Simulation summary

At the DFT-r2SCAN level, rhombohedral BaSrSe2O6 in R-3, No. 148 shows an effective mass of electrons of 2.13 m_0.
According to TASK, trigonal Pb2Hg2Se3Te in P3m1, No. 156 has an effective mass of electrons of 0.20 m_0.
At the DFT (LDA) level, Ca3Al2S6 in R3 shows an effective mass of electrons of 0.38 m_0.
According to DFT-HSE06, monoclinic BaSr2Mg2O5 in C2/m, No. 12 has an effective mass of electrons of 0.59 m_0.
At the r2SCAN+D3(BJ)-ATM level, Sr2ScTaO6 in P4/mmm shows an effective mass of electrons of 0.62 m_0.
According to PBEsol+U, tetragonal BeAg2TiSe4 in I-42m, No. 121 has an effective mass of electrons of 2.99 m_0.
According to DFT-r2SCAN, KNa3H2O2Cl2 in Pm has an effective mass of electrons of 0.45 m_0.
According to DFT-r2SCAN, monoclinic Hf2SiGe3N8 in C2/m, No. 12 has an effective mass of electrons of 0.20 m_0.
According to DFT (LDA), tetragonal NaBiF4 in P4/mmm, No. 123 has an effective mass of electrons of 0.47 m_0.
According to DFT-r2SCAN, trigonal TiSi5C6 in P3m1, No. 156 has an effective mass of electrons of 0.54 m_0.
According to DFT-PBEsol, hexagonal KCuS in P-6m2, No. 187 has an effective mass of electrons of 0.14 m_0.
According to SCAN+rVV10, rhombohedral RbLi2PBr6 in R-3, No. 148 (remark: doubtful) has an effective mass of electrons of 1.92 m_0.
According to DFT-PBEsol, monoclinic CsK2Co3Se6 in C2/m, No. 12 (remark: doubtful) has an effective mass of electrons of 0.31 m_0.
According to DFT-HSE06, PbCdSTe in R3m has an effective mass of electrons of 0.18 m_0.
According to DFT-r2SCAN, trigonal HfPt2S4Se2 in P-3m1, No. 164 has an effective mass of electrons of 0.63 m_0.
At the DFT-r2SCAN level, monoclinic Sn2Bi2S5 in Cm, No. 8 (remark: doubtful: the gap is so narrow that the bands may be inverted) shows an effective mass of electrons of 0.24 m_0.